DFT results

| crystal | symmetry | case | method | remark | result |
|---|---|---|---|---|---|
| SrLa2Cu6 | - | (10-10)-oriented film, film thickness ca. 13 Å, Miller–Bravais indices {11-20} in the underlying hexagonal lattice | GGA-PBEsol | - | workfunction 3.35 eV |
| CsMg3CdAs3 | Pmm2 | - | HSE | - | theoretical largest Eg near the Fermi energy 1.724 eV; theoretical energy of the lowest unoccupied state relative to the highest occupied state 1.724 eV |
| (11-20) rhombohedral MgSc2Au4In surface | R-3m | film 11.7 angstroms in thickness | r2SCAN+SOC | - | workfunction 4.04 eV |
| Sr4O3F2 | C2/m | - | optPBE-vdW | doubtful: it includes the strain energy of another functional's geometry | enthalpy of formation -3.31 eV per atom |